Calculated properties

1. Sr3CdO4(0001) slab [R-3c]: r2SCAN surface energy 0.50 J/m²
2. HfFeAl [Amm2], (011) surface: r2SCAN surface energy 2.21 J/m²